r2SCAN + SOC gives tetragonal Mn2RhPd9 (space group P4/mmm) a local orbital moment on Mn for spin quantisation along the c axis of 0.013 μB, a local orbital moment on Rh for spin quantisation along the c axis of 0.115 μB, an orbital moment μ_L of Mn for spins parallel to the a axis of 0.014 μB and an orbital moment μ_L of Rh for spins parallel to the a axis of 0.141 μB.
r²SCAN predicts that trigonal BiGeTeO6 (space group P-31c) has an O 2p electron count per atom (filled states) of 4.9 and an occupied O 2p band centre relative to the VBM of -4.81 eV.
r2SCAN+rVV10 gives a film of copper aluminum diselenide (101) [I-42d] on zinc tin phosphide (101) [I-42d], coincidence cell 2 (remark: this method missed its lab check) a valence band lineup (CuAlSe2 measured from ZnSnP2) of -0.14 eV and a conduction band lineup (CuAlSe2 measured from ZnSnP2) of 0.09 eV.
r2SCAN+rVV10 gives the copper (001)–α-silicon nitride-type silicon nitride (10−10) interface (remark: this method failed its lab check) a W_sep of 1.75 J m⁻², an effective work of adhesion min(W_sep, 2γ_metal) of 1.75 J m⁻² and a Young contact angle θ_Y of 98 degrees.
r2SCAN+rVV10 predicts that a film of HfRu (110) [Pm-3m] on iridium triantimonide (110) [Im-3] has an interfacial dipole shift of 0.06 eV.
r2SCAN+rVV10 shifted to the HSE06 gap gives monoclinic Cs4AcO4 (space group C2/m) a real part of the complex refractive index at 589 nm of 1.39.
HSE06 gives rhombohedral Na3MgF6 (space group R-3) a magnitude of the largest F magnetic moment within atomic spheres of 0.18 μB.
r²SCAN predicts that Mo2FeB2 (space group Immm) has a paramagnetic Curie temperature θ_p of 112 K.